BEEF-vdW on rev-vdW-DF2 geometries gives an ordered monolayer of the carboxylic acid C5H10O2 (R-COOH → RCOO* + H*, R = butyl, H* on a surface anion) on clean Cu₂O(111) surface (3.23 molecules per nm², 1 per cell) (remark: this kind of calculation missed its lab check; such changes were mostly too negative; a non-stoichiometric surface may be more stable; includes a rearrangement of the surface) a work function shift ΔΦ on coating (vacuum-level step, excluding band bending) of -0.64 eV.

PBE0-D3(BJ)//ωB97X-D3(BJ) gives the gas-phase dissociative electron attachment e⁻ + BCl(PH3) → BCl⁻ + PH3 (remark: not checked against measurements; a ground state's spin is unsure; the neutral has a lower form) a thermodynamic energy threshold E_thr at 0 K of -0.02 eV.

optB88-vdW//rev-vdW-DF2 predicts that SiH₂F_ads on molybdenum (111) (remark: the same calculation in rev-vdW-DF2 missed its lab check) has a reaction energy to form it from the gases HF, SiH₄ and H₂ of -3.44 eV.

HSE06-D3(BJ)//r2SCAN+rVV10 predicts that the etch reaction 1/2 Ga2O3(s) + 3 Hacnac(g) → Ga(acnac)3(g) + 1.5 H2O(g) (acnac = 4-iminopent-2-en-2-olate) of solid Ga₂O₃ (C2/m) (remark: only r2SCAN+rVV10 has a lab check's verdict) has a ΔE_overall per atom removed of 0.48 eV.

RPBE gives the twin boundary on (112̄3) in WC-type TaN (remark: not checked against measurements) an interfacial energy of the grain boundary of 2.358 J m-2.

PBEsol ΔSCF on r2SCAN geometries predicts that Pt on Si's site next to S on Si's site in diamond cubic Si (Fd-3m) (charge +2, atom: Si with 3 Si at 2.34 to 2.36 Å and 1 S at 2.35 Å, 2.4 Å from the defect) (remark: such values missed their lab check; one k-point can split like atoms by about 0.3 eV; the frozen core may make Si's shifts 10 to 20% too large; less sure, as charge may have moved towards the hole) has a Si 2p core-level binding energy shift from the defect-free crystal of 1.27 eV.

scalar-relativistic CCSD(T) predicts that a neutral B atom interacting with a neutral Sb atom in vacuum (lowest electronic state found, relative to the separate atoms) (remark: not checked against measurements) has an interaction energy at a separation of 1.5 Å of 2.989 eV, an interaction energy at a separation of 1.6 Å of 0.683 eV, an interaction energy at a separation of 1.8 Å of -1.463 eV and an interaction energy at a separation of 2 Å of -2.066 eV.

ωB97M-V/SMD//B3LYP-D4 gives the second transition state in the aqueous cleavage of the Si-C bond of Si(OH)3-CH(SiH3)2 (a cluster model of SiC or SiCO) by HF (3 further explicit waters, etchant at 1 mol/L, associative path; at this point: Si-C breaks and 2 H transfers) a Si(central)–C(leaving) Wiberg index of 0.13, an IAO partial charge of the central Si of 1.97 e and an intrinsic atomic orbital (IAO) charge of the departing carbon of -1.39 e.

r2SCAN+rVV10 gives a T-phase (P4mm) KNbO₃ (001) layer between two grounded Rh (001) contacts (17 cation planes thick, ending in NbO2, fcc Rh strained to fit the film, abrupt single-domain model, planes counted from the interface that the polarization points away from) (remark: not checked against measurements) a mean cation Bader charge q_Bader in cation plane 7 of 2.86 e, a mean cation Bader charge q_Bader in cation plane 8 of 0.83 e, a mean cation Bader charge q_Bader in cation plane 9 of 2.86 e, a mean cation Bader charge q_Bader in cation plane 10 of 0.83 e, a mean cation Bader charge q_Bader in cation plane 11 of 2.86 e and a mean cation Bader charge q_Bader in cation plane 12 of 0.83 e.

rev-vdW-DF2 predicts that the reaction 3/2 NiAl(s) + Ni(EtCp)2(g) → 1/2 Ni5Al3(s) + 19/2 C(s) + 9/2 CH4(g) (remark: this method missed its lab check, putting depositions too far uphill) has a ΔE_elec of reaction of -6.07 eV, a thermodynamic driving force as ΔG of reaction at 200 °C, each gas at 1 bar of -8.10 eV, a thermodynamic driving force as ΔG of reaction at 300 °C, each gas at 1 bar of -8.47 eV and a thermodynamic driving force as ΔG of reaction at 400 °C, each gas at 1 bar of -8.82 eV.

r2SCAN + T-matrix and Boltzmann transport gives the point defect W(In) in indium gallium zinc oxide (R3m, rhombohedral) (ordered model, charge +3, no free-carrier scattering, averaged over directions) (remark: this method missed its lab check on dopants that give free carriers; the defect's scattering is probably a little low; the change in the bonds probably reaches beyond the atoms calculated; the real, disordered material conducts heat much less well) a critical defect density nc for a 10% loss of lattice thermal conductivity (LTC) at 300 K of 1.3e+19 cm^-3 and a critical defect density nc for a 50% loss of lattice thermal conductivity (LTC) at 300 K of 2.7e+20 cm^-3.

r2SCAN+rVV10 gives the reaction SiH3(NSi2H6) → SiH2(NSi2H6)* + H* at a full inhibitor layer of (dimethylamino)trimethylsilane (bound by SiMe3(NMe2) → SiC5H14N* + ½ H2; 2.0 per nm²) on bare (110) face of tungsten (1.48 nm² cell) (remark: not checked against measurements; the inhibitors move aside, over an unknown barrier) an energy of the transition state with respect to the separated reactants of -2.92 eV, an Ea from the adsorbed state of 0.02 eV, an increase in TS energy caused by the inhibitor, relative to the uninhibited surface, each at its best site of 4.00 eV and a reaction energy before product desorption, relative to the separated reactants of -3.26 eV.